We ran HSE06 on Si dangling bond back-bonded to two Si and one O near the HfO₂/Si(001) interface (0.6 Å into the Si from interface 2, the lower (001) face of Si against HfO2, total charge -1, reaction: Si-H + H in a bond of the channel → bare Si + H2) (remark: one path at one site in one model; the bonds that change differ from those named; an end point may not be fully relaxed; the reactants have a lower arrangement; this method missed its lab check) and found that its energy of the initial state relative to the neutral dangling bond alone, H2 in the gas and an electron at the conduction edge of Si is -0.15 eV.